Formula & System & Method & Remark & Thermodynamic charge-state transition energy (-1/-2) from the top of the germanium valence band [eV] & (-1/-2) charge transition level below the CBM of Ge [eV] & (-1/-2) charge transition level above the VBM of amorphous GeO2 [eV] & Trap level (-1/-2) below E_C of a-GeO2 [eV] \\
\hline
O interstitial near the GeO2–Ge(001) interface & 1.2 Å into the Ge from interface 1, bonded to 2 Ge at charge 0, bonded to 2 Ge at charge -2 & HSE06 & one site in one model; a metastable level; its rebonding leaves an atom further out short of a bond; not converged with the cell's size; its depth differs with its charge; this method missed its lab check & 0.50 & 0.17 & 4.04 & 1.14 \\